When a 2D sheet of O8 S1 Se1 Sn2 is calculated with optB88-vdW (remark: doubtful), the conduction band minimum below the vacuum level is 4.46 eV.
We ran LDA on a 2D sheet of Br2 O2 W1 (space group Pmma) (thickness of 2 layers) and found that its conduction band minimum below the vacuum level is 6.41 eV.
When a 2D sheet of skippenite (Bi<sub>2</sub>Se<sub>2</sub>Te) (space group R-3m) (thickness of 2 layers) is calculated with HSE06@PBE, the conduction band minimum below the vacuum level is 4.58 eV.
When Hg2 S1 Te1(11-20) (space group R3m) (slab thickness = 4.4 Å) is calculated with LDA, the conduction band minimum below the vacuum level is 4.30 eV.